First-principles data

rhombohedral Li$_{3}$VS$_{3}$Te (R3m) by HSE06 → electron band mass 2.07 m0
rhombohedral GeBiTe$_{3}$ (R$\bar{3}$) by r2SCAN+D3(BJ) → electron band mass 0.12 m0
cubic H$_{8}$As$_{2}$ClF (F$\bar{4}$3m) by PBEsol → electron band mass 0.37 m0
hexagonal CsLaS$_{2}$ (P6$_{3}$/mmc) by PBEsol+D3(BJ)+U → electron band mass 0.59 m0
monoclinic Ag$_{2}$ZnSiSe$_{2}$Te$_{2}$ (C2) by rMGGAC → electron band mass 0.18 m0
rhombohedral La$_{4}$Ti$_{3}$O$_{12}$ (R$\bar{3}$), -3% (11$\bar{2}$0) biaxial strain by PBEsol → electron band mass 1.18 m0
FrCsAu6Se4 (C2/m), +0.8% biaxial strain in the (010) plane by PBEsol (remark: doubtful) → electron band mass 0.32 m0
monoclinic GeSnO$_{4}$ (C2) by PBEsol → electron band mass 0.49 m0
cubic CaO$_{2}$ (Pa$\bar{3}$) by r2SCAN (remark: doubtful) → electron band mass 3.20 m0
trigonal BaRhO$_{6}$Br (P312) by HSE06 → electron band mass 1.43 m0
orthorhombic SO$_{2}$ (Aea2) by HSE06+D3 → electron band mass 2.77 m0
triclinic Mo$_{2}$O$_{2}$ICl$_{7}$ (P1), 2 GPa by rev-vdW-DF2 → electron band mass 1.18 m0